Relaxed structures from a DFT study of SiH3SiH2 adsorbed on Co/Si-terminated CoSi(100) precovered with 3.4 CH2CHCH2 per nm²

They can include metastable forms and reference structures, such as a clean host or a free molecule. Learned potentials proposed many of the starting structures, and made any amorphous part.

A slab (C12Co48H25Si50), relaxed in rev-vdW-DF2 with the first 48 atoms held:
135
Lattice="12.4992 0 0 -3.1248 9.3744 0 0 0 22.5" pbc="T T F"
Co 0 2.219 6
Co 6.25 2.219 6
Co 3.125 5.344 6
Co 9.374 5.344 6
Co 0 8.469 6
Co 6.25 8.469 6
Si 0.983 0 6.055
Si 7.232 0 6.055
Si 4.107 3.125 6.055
Si 10.357 3.125 6.055
Si 0.983 6.25 6.055
Si 7.232 6.25 6.055
Si 4.687 0.58 6.874
Si 10.937 0.58 6.874
Co 2.468 1.562 6.929
Co 8.718 1.562 6.929
Si 1.562 3.704 6.874
Si 7.812 3.704 6.874
Co -0.657 4.687 6.929
Co 5.593 4.687 6.929
Si -1.562 6.829 6.874
Si 4.687 6.829 6.874
Co 2.468 7.812 6.929
Co 8.718 7.812 6.929
Co 4.687 2.468 8.21
Co 10.937 2.468 8.21
Co 1.562 5.593 8.21
Co 7.812 5.593 8.21
Co -1.562 8.718 8.21
Co 4.687 8.718 8.21
Si 0.58 1.562 8.264
Si 6.829 1.562 8.264
Si 3.704 4.687 8.264
Si 9.954 4.687 8.264
Si 0.58 7.812 8.264
Si 6.829 7.812 8.264
Co 5.344 0 9.139
Co 11.594 0 9.139
Si 3.125 0.983 9.084
Si 9.374 0.983 9.084
Co 2.219 3.125 9.139
Co 8.469 3.125 9.139
Si 0 4.107 9.084
Si 6.25 4.107 9.084
Co -0.906 6.25 9.139
Co 5.344 6.25 9.139
Si 3.125 7.232 9.084
Si 9.374 7.232 9.084
Co 0.007 2.227 10.4
Co 6.27 2.217 10.419
Co 3.14 5.363 10.402
Co 9.401 5.365 10.415
Co 0.017 8.48 10.416
Co 6.265 8.486 10.418
Si 4.11 3.108 10.482
Si 10.351 3.121 10.498
Si 0.981 6.265 10.481
Si 7.241 6.271 10.471
Si -2.139 9.36 10.494
Si 4.107 9.365 10.506
Si 10.941 0.564 11.309
Co 2.478 1.528 11.332
Si 1.573 3.687 11.292
Si 7.839 3.683 11.296
Co -0.655 4.671 11.337
Co 5.589 4.673 11.3
Si 4.7 6.781 11.343
Si 4.705 0.531 11.35
Co 8.713 1.53 11.399
Si -1.548 6.801 11.35
Co 2.471 7.783 11.359
Co 8.714 7.816 11.366
Co 1.603 5.581 12.537
Co 7.86 5.599 12.533
Co 4.716 2.433 12.575
Co 10.943 2.441 12.58
Co 4.718 8.633 12.582
Co -1.527 8.682 12.591
Si 0.614 1.523 12.762
Si 6.84 1.495 12.834
Si 3.735 4.668 12.813
Si 9.959 4.671 12.822
Si 0.597 7.778 12.876
Si 6.856 7.769 12.866
Co 2.273 3.028 13.403
Si 6.345 3.989 13.376
Co 8.434 3.089 13.527
Si 0.033 4.041 13.492
Co 5.457 6.048 13.538
Co -0.846 6.109 13.514
Co 2.299 9.221 13.516
Co 8.529 9.344 13.518
Si 9.47 0.836 13.601
Si 3.179 0.921 13.614
Si 9.426 7.205 13.631
Si 3.186 7.113 13.652
H 2.626 3.249 14.911
H 8.133 8.828 14.879
Si 0.977 2.911 15.29
C 8.938 1.014 15.43
C -1.776 5.782 15.423
C 9.461 6.591 15.446
C 5.785 0.274 15.51
C 3.298 0.54 15.489
H 7.915 0.675 15.542
Si -0.187 0.868 15.543
C 9.01 2.501 15.458
C 7.889 3.34 15.546
C 4.609 5.791 15.453
C -0.545 6.432 15.54
C 3.239 6.413 15.463
C 5.761 6.592 15.501
C 1.397 9.071 15.457
H 10.002 2.925 15.638
H 10.672 4.71 15.629
H 2.454 5.652 15.565
H 5.662 7.671 15.648
H 5.86 1.345 15.703
H 4.685 4.737 15.744
H 8.569 6.004 15.674
H 1.305 8.014 15.698
H 6.924 2.91 15.826
H -0.571 7.493 15.781
H 2.422 0.026 15.896
H 8.025 4.371 15.863
H 0.335 5.883 15.876
H 6.695 6.168 15.865
H 3.485 9.037 15.869
H 3.461 1.47 16.056
H 9.585 0.509 16.158
H 9.525 7.424 16.16
H 3.127 7.14 16.282
H -2.484 9.324 16.395
H 11.279 1.289 16.546
H 1.156 3.708 16.562

A slab (C12Co48H25Si50), relaxed in rev-vdW-DF2 with the first 48 atoms held:
135
Lattice="12.4992 0 0 -3.1248 9.3744 0 0 0 22.5" pbc="T T F"
Co 0 2.219 6
Co 6.25 2.219 6
Co 3.125 5.344 6
Co 9.374 5.344 6
Co 0 8.469 6
Co 6.25 8.469 6
Si 0.983 0 6.055
Si 7.232 0 6.055
Si 4.107 3.125 6.055
Si 10.357 3.125 6.055
Si 0.983 6.25 6.055
Si 7.232 6.25 6.055
Si 4.687 0.58 6.874
Si 10.937 0.58 6.874
Co 2.468 1.562 6.929
Co 8.718 1.562 6.929
Si 1.562 3.704 6.874
Si 7.812 3.704 6.874
Co -0.657 4.687 6.929
Co 5.593 4.687 6.929
Si -1.562 6.829 6.874
Si 4.687 6.829 6.874
Co 2.468 7.812 6.929
Co 8.718 7.812 6.929
Co 4.687 2.468 8.21
Co 10.937 2.468 8.21
Co 1.562 5.593 8.21
Co 7.812 5.593 8.21
Co -1.562 8.718 8.21
Co 4.687 8.718 8.21
Si 0.58 1.562 8.264
Si 6.829 1.562 8.264
Si 3.704 4.687 8.264
Si 9.954 4.687 8.264
Si 0.58 7.812 8.264
Si 6.829 7.812 8.264
Co 5.344 0 9.139
Co 11.594 0 9.139
Si 3.125 0.983 9.084
Si 9.374 0.983 9.084
Co 2.219 3.125 9.139
Co 8.469 3.125 9.139
Si 0 4.107 9.084
Si 6.25 4.107 9.084
Co -0.906 6.25 9.139
Co 5.344 6.25 9.139
Si 3.125 7.232 9.084
Si 9.374 7.232 9.084
Co 0.025 2.23 10.396
Co 6.257 2.23 10.416
Co 3.147 5.364 10.408
Co 9.393 5.368 10.415
Co 0.012 8.479 10.419
Co 6.264 8.466 10.415
Si 4.11 3.123 10.498
Si 10.355 3.139 10.469
Si 7.234 6.243 10.508
Si 0.983 6.264 10.48
Si -2.137 9.357 10.503
Si 4.1 9.356 10.485
Si 4.694 0.542 11.346
Si 10.954 0.559 11.278
Co 2.477 1.532 11.342
Co 8.716 1.532 11.296
Si 1.581 3.683 11.305
Si 7.818 3.659 11.332
Co -0.658 4.676 11.33
Si 4.704 6.785 11.345
Co 5.599 4.657 11.359
Si -1.556 6.806 11.352
Co 2.473 7.788 11.354
Co 8.71 7.804 11.389
Co 10.991 2.45 12.52
Co 1.601 5.577 12.535
Co 4.714 2.441 12.584
Co 7.848 5.524 12.582
Co -1.542 8.684 12.615
Co 4.718 8.685 12.576
Si 0.617 1.502 12.78
Si 6.821 1.551 12.794
Si 3.742 4.655 12.843
Si 9.968 4.659 12.829
Si 6.859 7.747 12.858
Si 0.593 7.792 12.876
Si 9.456 0.882 13.389
Co 2.258 3.016 13.434
Co 8.56 2.948 13.495
Si 0.029 4.05 13.487
Co -0.848 6.122 13.509
Co 5.423 6.121 13.505
Co 2.312 9.236 13.489
Co 8.454 9.352 13.547
Si 3.2 0.92 13.643
Si 3.163 7.12 13.622
Si 9.411 7.187 13.648
Si 6.359 4.004 13.71
H 8.064 8.803 14.899
H 2.566 3.236 14.953
Si 0.907 2.907 15.306
C 8.72 1.999 15.374
C 8.201 3.322 15.445
C -1.753 5.798 15.426
C 4.599 5.943 15.448
C 3.193 6.463 15.441
C 5.691 6.829 15.428
C 5.897 0.266 15.461
C 3.405 0.607 15.528
H 2.466 5.644 15.531
C -0.543 6.494 15.523
C 9.452 6.56 15.463
H 5.506 7.905 15.505
C 1.484 9.106 15.462
Si -0.239 0.843 15.568
H 8.061 1.159 15.597
H 6 1.331 15.635
C 6.756 3.704 15.595
H 10.747 4.724 15.644
H 8.579 5.931 15.67
H -0.597 7.558 15.744
H 1.351 8.053 15.693
H 9.733 1.874 15.761
H 8.911 4.075 15.785
H 4.738 4.921 15.804
H 6.666 6.522 15.805
H 3.62 9.03 15.771
H 0.357 5.976 15.858
H 2.544 0.139 16.018
H 3.621 1.566 16.022
H 6.129 2.953 16.093
H 6.673 4.628 16.18
H 9.482 7.379 16.196
H 3.017 7.18 16.255
H -2.475 9.311 16.372
H 11.209 1.178 16.596
H 1.069 3.727 16.567

A slab (C12Co48H25Si50), relaxed in rev-vdW-DF2 with the first 48 atoms held:
135
Lattice="12.4992 0 0 -3.1248 9.3744 0 0 0 22.5" pbc="T T F"
Co 0 2.219 6
Co 6.25 2.219 6
Co 3.125 5.344 6
Co 9.374 5.344 6
Co 0 8.469 6
Co 6.25 8.469 6
Si 0.983 0 6.055
Si 7.232 0 6.055
Si 4.107 3.125 6.055
Si 10.357 3.125 6.055
Si 0.983 6.25 6.055
Si 7.232 6.25 6.055
Si 4.687 0.58 6.874
Si 10.937 0.58 6.874
Co 2.468 1.562 6.929
Co 8.718 1.562 6.929
Si 1.562 3.704 6.874
Si 7.812 3.704 6.874
Co -0.657 4.687 6.929
Co 5.593 4.687 6.929
Si -1.562 6.829 6.874
Si 4.687 6.829 6.874
Co 2.468 7.812 6.929
Co 8.718 7.812 6.929
Co 4.687 2.468 8.21
Co 10.937 2.468 8.21
Co 1.562 5.593 8.21
Co 7.812 5.593 8.21
Co -1.562 8.718 8.21
Co 4.687 8.718 8.21
Si 0.58 1.562 8.264
Si 6.829 1.562 8.264
Si 3.704 4.687 8.264
Si 9.954 4.687 8.264
Si 0.58 7.812 8.264
Si 6.829 7.812 8.264
Co 5.344 0 9.139
Co 11.594 0 9.139
Si 3.125 0.983 9.084
Si 9.374 0.983 9.084
Co 2.219 3.125 9.139
Co 8.469 3.125 9.139
Si 0 4.107 9.084
Si 6.25 4.107 9.084
Co -0.906 6.25 9.139
Co 5.344 6.25 9.139
Si 3.125 7.232 9.084
Si 9.374 7.232 9.084
Co 0.007 2.227 10.404
Co 6.27 2.214 10.419
Co 3.139 5.361 10.4
Co 9.401 5.361 10.42
Co 0.017 8.477 10.416
Co 6.264 8.491 10.419
Si 4.109 3.106 10.48
Si 10.353 3.124 10.503
Si 0.982 6.261 10.481
Si 7.24 6.274 10.465
Si -2.139 9.359 10.494
Si 4.108 9.367 10.505
Si 4.708 0.525 11.35
Si 10.939 0.573 11.311
Co 2.481 1.526 11.332
Si 1.569 3.691 11.291
Si 7.835 3.685 11.291
Co -0.655 4.68 11.349
Co 5.585 4.676 11.292
Si -1.553 6.801 11.341
Si 4.699 6.787 11.338
Co 8.714 1.538 11.405
Co 2.473 7.78 11.357
Co 8.71 7.819 11.359
Co 1.603 5.586 12.543
Co 7.849 5.602 12.525
Co 4.716 2.425 12.572
Co 10.943 2.451 12.596
Co 4.713 8.639 12.585
Co -1.534 8.663 12.592
Si 0.617 1.514 12.758
Si 6.831 1.484 12.827
Si 3.737 4.674 12.802
Si 9.954 4.677 12.819
Si 0.597 7.775 12.848
Si 6.847 7.781 12.857
Co 2.283 3.03 13.39
Si 6.329 3.991 13.366
Co 8.417 3.104 13.529
Si 0.025 4.07 13.517
Co 5.46 6.058 13.526
Co 2.296 9.198 13.533
Co 8.522 9.335 13.513
Si 3.174 0.914 13.61
Si 9.467 0.856 13.612
Co -0.873 6.155 13.571
Si 9.374 7.171 13.632
Si 3.196 7.092 13.665
H 2.679 3.274 14.872
H 8.076 8.876 14.877
Si 1.032 2.847 15.255
C 8.916 1.075 15.438
C 5.777 0.17 15.543
C 3.326 0.582 15.494
H 7.898 0.715 15.544
Si -0.193 0.853 15.532
C 8.952 2.569 15.468
C 7.796 3.364 15.525
C 4.667 5.801 15.458
C 3.274 6.375 15.474
C 5.798 6.636 15.477
C 9.502 6.663 15.48
C -1.505 6.779 15.475
C 1.362 9.025 15.466
H 2.522 5.578 15.553
H 9.206 5.616 15.61
C -0.66 5.673 15.606
H 5.667 7.713 15.612
H -1.102 7.779 15.623
H 9.923 3.034 15.668
H 1.189 7.967 15.679
H 5.877 1.234 15.76
H 6.843 2.891 15.78
H 7.868 4.405 15.839
H 4.781 4.754 15.765
H 6.761 6.249 15.812
H -1.097 4.723 15.927
H 0.382 5.814 15.898
H 3.471 8.915 15.885
H 2.438 0.18 15.991
H 3.599 1.531 15.98
H 9.561 0.59 16.182
H 9.004 7.305 16.22
H 3.122 7.072 16.312
H -2.532 9.304 16.419
H 11.276 1.338 16.51
H 1.234 3.6 16.55

A slab (C12Co48H25Si50), relaxed in rev-vdW-DF2 with the first 48 atoms held:
135
Lattice="12.4992 0 0 -3.1248 9.3744 0 0 0 22.5" pbc="T T F"
Co 0 2.219 6
Co 6.25 2.219 6
Co 3.125 5.344 6
Co 9.374 5.344 6
Co 0 8.469 6
Co 6.25 8.469 6
Si 0.983 0 6.055
Si 7.232 0 6.055
Si 4.107 3.125 6.055
Si 10.357 3.125 6.055
Si 0.983 6.25 6.055
Si 7.232 6.25 6.055
Si 4.687 0.58 6.874
Si 10.937 0.58 6.874
Co 2.468 1.562 6.929
Co 8.718 1.562 6.929
Si 1.562 3.704 6.874
Si 7.812 3.704 6.874
Co -0.657 4.687 6.929
Co 5.593 4.687 6.929
Si -1.562 6.829 6.874
Si 4.687 6.829 6.874
Co 2.468 7.812 6.929
Co 8.718 7.812 6.929
Co 4.687 2.468 8.21
Co 10.937 2.468 8.21
Co 1.562 5.593 8.21
Co 7.812 5.593 8.21
Co -1.562 8.718 8.21
Co 4.687 8.718 8.21
Si 0.58 1.562 8.264
Si 6.829 1.562 8.264
Si 3.704 4.687 8.264
Si 9.954 4.687 8.264
Si 0.58 7.812 8.264
Si 6.829 7.812 8.264
Co 5.344 0 9.139
Co 11.594 0 9.139
Si 3.125 0.983 9.084
Si 9.374 0.983 9.084
Co 2.219 3.125 9.139
Co 8.469 3.125 9.139
Si 0 4.107 9.084
Si 6.25 4.107 9.084
Co -0.906 6.25 9.139
Co 5.344 6.25 9.139
Si 3.125 7.232 9.084
Si 9.374 7.232 9.084
Co 0.029 2.228 10.408
Co 6.255 2.233 10.415
Co 3.155 5.366 10.419
Co 9.39 5.356 10.403
Co 0.01 8.489 10.43
Co 6.26 8.472 10.408
Si 4.106 3.122 10.509
Si 10.363 3.131 10.463
Si 7.229 6.234 10.497
Si 0.989 6.276 10.478
Si -2.143 9.363 10.514
Si 4.101 9.365 10.498
Si 4.695 0.559 11.325
Si 10.953 0.56 11.265
Co 8.712 1.545 11.319
Si 1.599 3.693 11.294
Si 7.835 3.664 11.305
Co -0.661 4.691 11.294
Si 4.716 6.802 11.323
Co 8.716 7.769 11.325
Co 2.461 1.534 11.412
Co 5.608 4.644 11.396
Si -1.567 6.791 11.362
Co 2.477 7.793 11.392
Co 10.994 2.468 12.533
Co 1.614 5.6 12.54
Co 4.699 2.44 12.59
Co 7.859 5.519 12.568
Co -1.568 8.649 12.609
Co 4.734 8.703 12.59
Si 9.983 4.677 12.823
Si 6.874 7.738 12.844
Si 0.602 1.501 12.855
Si 6.839 1.543 12.855
Si 3.729 4.655 12.863
Si 0.574 7.775 12.876
Si 9.485 0.861 13.418
Si 0.092 4.011 13.353
Co 8.449 9.301 13.405
Co 8.594 2.965 13.501
Co 2.176 3.09 13.503
Co 5.413 6.149 13.469
Co 2.257 9.304 13.474
Si 3.231 0.856 13.632
Si 6.412 3.93 13.635
Co -0.814 6.043 13.563
Si 3.265 7.115 13.606
Si 9.36 7.209 13.686
H 8.521 3.582 14.882
C 5.905 0.39 15.425
C 1.781 2.241 15.386
C -1.765 5.789 15.449
C 5.885 6.646 15.413
C 2.051 8.569 15.432
Si 10.959 0.333 15.526
C 2.557 0.964 15.45
C 2.417 3.483 15.512
C 5.974 4.122 15.499
C 5.224 5.413 15.451
C 9.474 6.59 15.511
C 2.736 7.244 15.456
H 6.987 0.352 15.562
H 0.707 2.184 15.577
Si 9.275 2.167 15.604
H 10.652 4.718 15.636
C -0.512 6.392 15.572
H 6.961 6.673 15.557
H 1.913 0.104 15.685
H 4.173 5.388 15.731
H 2.067 6.428 15.738
H 5.378 7.563 15.712
H 1.012 8.598 15.747
H 5.435 1.315 15.76
H 3.472 3.495 15.782
H 1.845 4.355 15.832
H 8.619 5.963 15.794
H -0.469 7.453 15.817
H 5.379 3.289 15.894
H 0.327 5.792 15.921
H 6.898 4.196 16.094
H 3.587 7.257 16.149
H 3.364 1.031 16.198
H 9.549 7.429 16.221
H 10.216 3.08 16.339
H 11.964 1.015 16.419
H 7.249 8.662 16.426
H 8.185 1.858 16.583

A slab (C12Co48H20Si48), relaxed in rev-vdW-DF2 with the first 48 atoms held:
128
Lattice="12.4992 0 0 -3.1248 9.3744 0 0 0 22.5" pbc="T T F"
Co 0 2.219 6
Co 6.25 2.219 6
Co 3.125 5.344 6
Co 9.374 5.344 6
Co 0 8.469 6
Co 6.25 8.469 6
Si 0.983 0 6.055
Si 7.232 0 6.055
Si 4.107 3.125 6.055
Si 10.357 3.125 6.055
Si 0.983 6.25 6.055
Si 7.232 6.25 6.055
Si 4.687 0.58 6.874
Si 10.937 0.58 6.874
Co 2.468 1.562 6.929
Co 8.718 1.562 6.929
Si 1.562 3.704 6.874
Si 7.812 3.704 6.874
Co -0.657 4.687 6.929
Co 5.593 4.687 6.929
Si -1.562 6.829 6.874
Si 4.687 6.829 6.874
Co 2.468 7.812 6.929
Co 8.718 7.812 6.929
Co 4.687 2.468 8.21
Co 10.937 2.468 8.21
Co 1.562 5.593 8.21
Co 7.812 5.593 8.21
Co -1.562 8.718 8.21
Co 4.687 8.718 8.21
Si 0.58 1.562 8.264
Si 6.829 1.562 8.264
Si 3.704 4.687 8.264
Si 9.954 4.687 8.264
Si 0.58 7.812 8.264
Si 6.829 7.812 8.264
Co 5.344 0 9.139
Co 11.594 0 9.139
Si 3.125 0.983 9.084
Si 9.374 0.983 9.084
Co 2.219 3.125 9.139
Co 8.469 3.125 9.139
Si 0 4.107 9.084
Si 6.25 4.107 9.084
Co -0.906 6.25 9.139
Co 5.344 6.25 9.139
Si 3.125 7.232 9.084
Si 9.374 7.232 9.084
Co 0.024 2.227 10.42
Co 6.254 2.235 10.419
Co 3.153 5.364 10.419
Co 9.394 5.351 10.403
Co 0.017 8.49 10.424
Co 6.259 8.461 10.409
Si 4.107 3.125 10.508
Si 10.36 3.126 10.482
Si 7.23 6.237 10.494
Si 0.99 6.273 10.476
Si -2.138 9.368 10.504
Si 4.096 9.364 10.488
Si 4.699 0.562 11.331
Si 10.943 0.569 11.274
Co 8.733 1.513 11.285
Si 1.6 3.696 11.299
Si 7.825 3.671 11.29
Co -0.662 4.692 11.306
Si -1.554 6.796 11.348
Si 4.712 6.8 11.319
Co 8.723 7.766 11.316
Co 2.468 1.54 11.407
Co 5.609 4.654 11.39
Co 2.468 7.792 11.39
Co 1.617 5.605 12.543
Co 4.696 2.454 12.595
Co 10.997 2.491 12.586
Co 7.869 5.551 12.567
Co -1.551 8.66 12.586
Co 4.712 8.7 12.566
Si 0.619 1.523 12.837
Si 6.839 1.554 12.84
Si 9.981 4.699 12.842
Si 6.854 7.787 12.815
Si 3.734 4.661 12.862
Si 0.577 7.778 12.872
Co 8.537 3.019 13.339
Co 8.444 9.347 13.34
Si 9.468 0.902 13.428
Si 0.103 4.034 13.37
Co 2.182 3.096 13.519
Co 5.43 6.168 13.469
Co 2.27 9.309 13.478
Si 3.241 0.86 13.63
Si 6.415 3.965 13.614
Co -0.82 6.058 13.587
Si 3.269 7.115 13.606
Si 9.387 7.203 13.602
C 5.959 0.4 15.427
C 2.567 0.95 15.449
C 1.788 2.228 15.403
C 5.933 6.747 15.396
C 2.096 8.583 15.446
H 7.046 0.375 15.54
C 2.447 3.462 15.53
C 6.179 4.2 15.527
C 5.38 5.461 15.478
C -1.841 5.887 15.464
H 7.005 6.88 15.505
C 9.517 6.853 15.504
C 2.732 7.233 15.456
H 0.711 2.176 15.595
H 10.405 4.831 15.601
C -0.509 6.288 15.615
H 1.939 0.078 15.677
H 4.327 5.366 15.744
H 2.016 6.442 15.696
H 5.349 7.621 15.681
H 5.486 1.326 15.757
H 3.51 3.451 15.779
H 1.057 8.635 15.765
H 1.903 4.346 15.861
H -0.31 7.325 15.887
H 5.653 3.372 16.021
H 7.17 4.325 15.99
H 0.227 5.564 15.963
H 8.627 6.407 15.961
H 9.771 7.78 16.042
H 3.378 1.016 16.192
H 3.567 7.18 16.168
